DFT results

Q: What does DFT (PBEsol) give for a Hg_Ga center (5-fold site) in Ba₂Ga₃GeZn₄ in C222 (1 in 9) (remark: doubtful)?
A: The substitution energy is 0.04 eV.

Task: estimate the r2SCAN meta-GGA result for Sb substituting for Ca in K2CaHfSe4 in P2/m (1 in 4).
Answer: substitution energy 4.70 eV

Q: What does SG4 give for a P_S center in HfS₂Se₂Ti in C2/m (1 in 12) (remark: doubtful: it includes the strain energy of another functional's geometry)?
A: The substitution energy is 2.14 eV.

Task: estimate the PET-MAD-S 1.6 (machine-learned potential) result for a Si_Al center (next to 6 Al and 8 Ru) in Al₄PtRu₃ in Pmmm (1 in 16).
Answer: substitution energy -0.04 eV

Task: estimate the r2SCAN+SOC result for Hg substituting for Al (next to 8 Al, 3 Mo and 1 W) in WMo2Al8 in C2/m (1 in 24).
Answer: substitution energy 1.85 eV

Q: What does DFT (PBEsol) give for a Na_In center in rock-salt AsIn in Fm3̄m (1 in 16) (remark: doubtful)?
A: The substitution energy is -0.02 eV.

Task: estimate the r2SCAN meta-GGA result for a Sc_Zr center in AuGe₂Zr₂ in P4/mbm (1 in 12).
Answer: substitution energy -0.48 eV

Q: What does SevenNet-0 (machine-learned potential) give for a Zr_Ni center in InNi₃ in Pm3̄m (1 in 24)?
A: The substitution energy is -1.32 eV.

Task: estimate the HSE06 hybrid DFT result for a Cl_P center in rock-salt InP (1 in 16).
Answer: substitution energy -2.29 eV

Task: estimate the r2SCAN meta-GGA result for a C_Si center in C40 MoSi₂ (1 in 18).
Answer: substitution energy 3.80 eV

Task: estimate the DFT (PBEsol) result for a Pb_Al center (6-fold site) in Ag₂Al₇Y₃ in C2/m (1 in 21).
Answer: substitution energy 1.07 eV

Task: estimate the HSE06 hybrid DFT result for an As_P center in CaCu₂P₂ in I4/mmm (1 in 18).
Answer: substitution energy 0.24 eV